First-principles data

At the r2SCAN level, monoclinic Sc6P5 (space group C2/m) (remark: metallic, and in good metals electrons carry most of the heat) shows a B/G ratio of 1.42, a longitudinal speed of sound of 7.24 km s⁻¹, a transverse sound velocity of 4.36 km s⁻¹, an average elastic wave velocity v_m of 4.82 km s⁻¹, a Debye temperature T_D of 528 K and a minimum lattice thermal conductivity κ_min of 1.2 W/m·K.